Simulation summary

isolated neutral He–Ne diatomic system, most stable electronic state found, E = 0 for the dissociated atoms / scalar-relativistic Hartree-Fock (remark: the same calculation in r2SCAN missed its lab check on noble gases' repulsion below 80 eV) / interaction energy ΔE_int at 0.05 Å 4238.1 eV / interaction energy ΔE_int at 0.07 Å 2733.2 eV / interaction energy ΔE_int at 0.1 Å 1661.7 eV / interaction energy ΔE_int at 0.125 Å 1185.8 eV / interaction energy ΔE_int at 0.15 Å 880.3 eV / interaction energy ΔE_int at 0.2 Å 521.0 eV
an isolated pair of neutral Y and W atoms, lowest electronic state found, relative to the separate atoms / scalar-relativistic LDA (remark: not checked against measurements; lacks spin-orbit coupling, which matters here) / interaction energy ΔE_int at 1.8 Å -0.049 eV / interaction energy ΔE_int at 2 Å -2.994 eV / interaction energy ΔE_int at 2.2 Å -3.686 eV
isolated neutral As–Sb diatomic system, most stable electronic state found, E = 0 for the dissociated atoms / scalar-relativistic r2SCAN (remark: not checked against measurements) / interaction energy ΔE_int at 1.3 Å 50.41 eV / interaction energy ΔE_int at 1.4 Å 32.41 eV / interaction energy ΔE_int at 1.5 Å 20.18 eV / interaction energy ΔE_int at 1.6 Å 11.80 eV / interaction energy ΔE_int at 1.8 Å 2.249 eV / interaction energy ΔE_int at 2 Å -1.804 eV
isolated neutral Cl–Pt diatomic system, most stable electronic state found, E = 0 for the dissociated atoms / scalar-relativistic Hartree-Fock (remark: not checked against measurements; lacks spin-orbit coupling, which matters here) / interaction energy ΔE_int at 1 Å 136.9 eV / interaction energy ΔE_int at 1.1 Å 85.43 eV / interaction energy ΔE_int at 1.2 Å 53.84 eV / interaction energy ΔE_int at 1.3 Å 33.84 eV / interaction energy ΔE_int at 1.4 Å 20.88 eV / interaction energy ΔE_int at 1.5 Å 12.41 eV
isolated neutral Al–Cs diatomic system, most stable electronic state found, E = 0 for the dissociated atoms / scalar-relativistic r2SCAN (remark: not checked against measurements) / interaction energy ΔE_int at 0.6 Å 793.7 eV / interaction energy ΔE_int at 0.7 Å 487.0 eV / interaction energy ΔE_int at 0.8 Å 305.3 eV / interaction energy ΔE_int at 0.9 Å 200.4 eV / interaction energy ΔE_int at 1 Å 138.2 eV / interaction energy ΔE_int at 1.1 Å 98.39 eV
isolated neutral Be–Y diatomic system, most stable electronic state found, E = 0 for the dissociated atoms / scalar-relativistic Hartree-Fock (remark: not checked against measurements) / interaction energy ΔE_int at 2.4 Å 0.051 eV
an isolated pair of neutral Ne and Tl atoms, lowest electronic state found, relative to the separate atoms / scalar-relativistic Hartree-Fock (remark: not checked against measurements; lacks spin-orbit coupling, which matters here) / interaction energy ΔE_int at 1.5 Å 12.90 eV / interaction energy ΔE_int at 1.6 Å 8.680 eV / interaction energy ΔE_int at 1.8 Å 4.094 eV / interaction energy ΔE_int at 2 Å 2.025 eV / interaction energy ΔE_int at 2.2 Å 1.037 eV / interaction energy ΔE_int at 2.4 Å 0.542 eV
isolated neutral Cu–Ag diatomic system, most stable electronic state found, E = 0 for the dissociated atoms / scalar-relativistic ωB97M-V (remark: not checked against measurements) / interaction energy ΔE_int at 0.3 Å 8565.7 eV / interaction energy ΔE_int at 0.35 Å 5752.3 eV / interaction energy ΔE_int at 0.4 Å 3994.8 eV / interaction energy ΔE_int at 0.45 Å 2878.5 eV / interaction energy ΔE_int at 0.5 Å 2083.7 eV / interaction energy ΔE_int at 0.6 Å 1087.2 eV
isolated neutral Sc–Ba diatomic system, most stable electronic state found, E = 0 for the dissociated atoms / scalar-relativistic CCSD(T) (remark: not checked against measurements) / interaction energy ΔE_int at 0.4 Å 3592.1 eV / interaction energy ΔE_int at 0.45 Å 2624.7 eV / interaction energy ΔE_int at 0.5 Å 1937.1 eV / interaction energy ΔE_int at 0.6 Å 1074.8 eV / interaction energy ΔE_int at 0.7 Å 642.0 eV / interaction energy ΔE_int at 0.8 Å 411.7 eV
isolated neutral N–V diatomic system, most stable electronic state found, E = 0 for the dissociated atoms / scalar-relativistic LDA (remark: not checked against measurements) / interaction energy ΔE_int at 1.4 Å -6.222 eV
isolated neutral Al–Ca diatomic system, most stable electronic state found, E = 0 for the dissociated atoms / scalar-relativistic Hartree-Fock (remark: not checked against measurements) / interaction energy ΔE_int at 1.6 Å 10.74 eV / interaction energy ΔE_int at 1.8 Å 6.189 eV / interaction energy ΔE_int at 2 Å 3.509 eV / interaction energy ΔE_int at 2.2 Å 1.897 eV / interaction energy ΔE_int at 2.4 Å 0.924 eV / interaction energy ΔE_int at 2.6 Å 0.403 eV
isolated neutral Cl–Sb diatomic system, most stable electronic state found, E = 0 for the dissociated atoms / scalar-relativistic LDA (remark: not checked against measurements) / interaction energy ΔE_int at 2 Å -2.811 eV / interaction energy ΔE_int at 2.2 Å -3.907 eV
an isolated pair of neutral Al and Ta atoms, lowest electronic state found, relative to the separate atoms / scalar-relativistic PBE0 (remark: not checked against measurements) / interaction energy ΔE_int at 0.25 Å 8967.4 eV / interaction energy ΔE_int at 0.3 Å 5684.1 eV / interaction energy ΔE_int at 0.35 Å 3788.5 eV / interaction energy ΔE_int at 0.4 Å 2632.5 eV / interaction energy ΔE_int at 0.45 Å 1880.4 eV / interaction energy ΔE_int at 0.5 Å 1362.6 eV
isolated neutral In–I diatomic system, most stable electronic state found, E = 0 for the dissociated atoms / scalar-relativistic ωB97M-V (remark: not checked against measurements) / interaction energy ΔE_int at 1.4 Å 54.68 eV / interaction energy ΔE_int at 1.5 Å 36.44 eV / interaction energy ΔE_int at 1.6 Å 24.04 eV / interaction energy ΔE_int at 1.8 Å 9.429 eV / interaction energy ΔE_int at 2 Å 2.230 eV / interaction energy ΔE_int at 2.2 Å -1.260 eV
an isolated pair of neutral Ne and V atoms, lowest electronic state found, relative to the separate atoms / scalar-relativistic r2SCAN (remark: not checked against measurements; r2SCAN's free V atom has a configuration that isn't the lowest in CCSD(T)) / interaction energy ΔE_int at 1.3 Å 12.43 eV / interaction energy ΔE_int at 1.4 Å 7.740 eV / interaction energy ΔE_int at 1.5 Å 4.776 eV / interaction energy ΔE_int at 1.6 Å 2.929 eV / interaction energy ΔE_int at 1.8 Å 1.101 eV / interaction energy ΔE_int at 2 Å 0.431 eV
an isolated pair of neutral Ag and I atoms, lowest electronic state found, relative to the separate atoms / scalar-relativistic MP2 (remark: not checked against measurements) / interaction energy ΔE_int at 1 Å 282.5 eV / interaction energy ΔE_int at 1.1 Å 178.1 eV / interaction energy ΔE_int at 1.2 Å 112.3 eV / interaction energy ΔE_int at 1.3 Å 71.04 eV / interaction energy ΔE_int at 1.4 Å 44.90 eV / interaction energy ΔE_int at 1.5 Å 28.10 eV
isolated neutral Ti–Nb diatomic system, most stable electronic state found, E = 0 for the dissociated atoms / scalar-relativistic CCSD(T) (remark: not checked against measurements; less sure, as one determinant describes the pair poorly) / interaction energy ΔE_int at 0.8 Å 304.2 eV / interaction energy ΔE_int at 1.8 Å -1.964 eV / interaction energy ΔE_int at 2 Å -2.825 eV
isolated neutral Ar–Cr diatomic system, most stable electronic state found, E = 0 for the dissociated atoms / scalar-relativistic MP2 (remark: not checked against measurements) / interaction energy ΔE_int at 0.2 Å 8297.2 eV / interaction energy ΔE_int at 0.25 Å 5260.1 eV / interaction energy ΔE_int at 0.3 Å 3449.3 eV / interaction energy ΔE_int at 0.35 Å 2351.6 eV / interaction energy ΔE_int at 0.4 Å 1646.3 eV / interaction energy ΔE_int at 0.45 Å 1184.6 eV
isolated neutral He–Sb diatomic system, most stable electronic state found, E = 0 for the dissociated atoms / scalar-relativistic ωB97M-V (remark: not checked against measurements) / interaction energy ΔE_int at 0.8 Å 58.17 eV / interaction energy ΔE_int at 0.9 Å 36.99 eV / interaction energy ΔE_int at 1 Å 23.71 eV / interaction energy ΔE_int at 1.1 Å 15.41 eV / interaction energy ΔE_int at 1.2 Å 10.23 eV / interaction energy ΔE_int at 1.3 Å 6.987 eV
isolated neutral Mo–Tc diatomic system, most stable electronic state found, E = 0 for the dissociated atoms / scalar-relativistic MP2 (remark: not checked against measurements; less sure, as one determinant describes the pair poorly) / interaction energy ΔE_int at 0.8 Å 520.4 eV
isolated neutral Rh–Hg diatomic system, most stable electronic state found, E = 0 for the dissociated atoms / scalar-relativistic LDA (remark: not checked against measurements) / interaction energy ΔE_int at 0.9 Å 449.6 eV / interaction energy ΔE_int at 1 Å 280.8 eV / interaction energy ΔE_int at 1.1 Å 180.5 eV / interaction energy ΔE_int at 1.2 Å 116.9 eV / interaction energy ΔE_int at 1.3 Å 75.55 eV / interaction energy ΔE_int at 1.4 Å 48.55 eV
an isolated pair of neutral As and Pt atoms, lowest electronic state found, relative to the separate atoms / scalar-relativistic PBE0 (remark: not checked against measurements; lacks spin-orbit coupling, which matters here) / interaction energy ΔE_int at 1.8 Å -0.421 eV / interaction energy ΔE_int at 2 Å -2.937 eV
isolated neutral Nb–Os diatomic system, most stable electronic state found, E = 0 for the dissociated atoms / scalar-relativistic ωB97M-V (remark: not checked against measurements; lacks spin-orbit coupling, which matters here) / interaction energy ΔE_int at 1.8 Å -2.424 eV / interaction energy ΔE_int at 2 Å -3.600 eV
an isolated pair of neutral K and As atoms, lowest electronic state found, relative to the separate atoms / scalar-relativistic MP2 (remark: not checked against measurements) / interaction energy ΔE_int at 1.5 Å 15.16 eV / interaction energy ΔE_int at 1.6 Å 10.52 eV / interaction energy ΔE_int at 1.8 Å 5.302 eV / interaction energy ΔE_int at 2 Å 2.823 eV / interaction energy ΔE_int at 2.2 Å 1.308 eV / interaction energy ΔE_int at 2.4 Å 0.184 eV
isolated neutral He–Br diatomic system, most stable electronic state found, E = 0 for the dissociated atoms / scalar-relativistic CCSD(T) (remark: not checked against measurements) / interaction energy ΔE_int at 2.2 Å 0.261 eV / interaction energy ΔE_int at 2.4 Å 0.115 eV / interaction energy ΔE_int at 2.6 Å 0.045 eV / interaction energy ΔE_int at 2.8 Å 0.013 eV
isolated neutral Fe–Os diatomic system, most stable electronic state found, E = 0 for the dissociated atoms / scalar-relativistic MP2 (remark: not checked against measurements) / interaction energy ΔE_int at 0.3 Å 10790.7 eV / interaction energy ΔE_int at 0.35 Å 7142.0 eV
an isolated pair of neutral Zr and Re atoms, lowest electronic state found, relative to the separate atoms / scalar-relativistic ωB97M-V (remark: not checked against measurements) / interaction energy ΔE_int at 0.35 Å 10091.5 eV / interaction energy ΔE_int at 0.4 Å 6930.0 eV / interaction energy ΔE_int at 0.45 Å 4862.6 eV / interaction energy ΔE_int at 0.5 Å 3431.0 eV / interaction energy ΔE_int at 0.6 Å 1811.8 eV / interaction energy ΔE_int at 0.7 Å 1035.1 eV
isolated neutral Zn–Xe diatomic system, most stable electronic state found, E = 0 for the dissociated atoms / scalar-relativistic LDA (remark: not checked against measurements) / interaction energy ΔE_int at 0.3 Å 9685.9 eV / interaction energy ΔE_int at 0.35 Å 6521.8 eV / interaction energy ΔE_int at 0.4 Å 4591.2 eV / interaction energy ΔE_int at 0.45 Å 3237.0 eV / interaction energy ΔE_int at 0.5 Å 2318.8 eV / interaction energy ΔE_int at 0.6 Å 1284.5 eV
isolated neutral Ba–Pb diatomic system, most stable electronic state found, E = 0 for the dissociated atoms / scalar-relativistic PBE0 (remark: not checked against measurements) / interaction energy ΔE_int at 0.4 Å 9520.7 eV / interaction energy ΔE_int at 0.45 Å 6704.5 eV / interaction energy ΔE_int at 0.5 Å 4878.5 eV / interaction energy ΔE_int at 0.6 Å 2709.2 eV / interaction energy ΔE_int at 0.7 Å 1579.3 eV / interaction energy ΔE_int at 0.8 Å 971.3 eV
isolated neutral As–Pd diatomic system, most stable electronic state found, E = 0 for the dissociated atoms / scalar-relativistic CCSD(T) (remark: not checked against measurements) / interaction energy ΔE_int at 0.45 Å 3166.5 eV / interaction energy ΔE_int at 0.5 Å 2249.9 eV / interaction energy ΔE_int at 0.6 Å 1205.6 eV / interaction energy ΔE_int at 0.7 Å 704.9 eV / interaction energy ΔE_int at 0.8 Å 434.2 eV / interaction energy ΔE_int at 0.9 Å 272.8 eV
an isolated pair of neutral Si and S atoms, lowest electronic state found, relative to the separate atoms / scalar-relativistic ωB97M-V (remark: not checked against measurements) / interaction energy ΔE_int at 1.5 Å -0.618 eV / interaction energy ΔE_int at 1.6 Å -3.598 eV
isolated neutral Fe–Co diatomic system, most stable electronic state found, E = 0 for the dissociated atoms / scalar-relativistic PBE0 (remark: not checked against measurements) / interaction energy ΔE_int at 2 Å -0.711 eV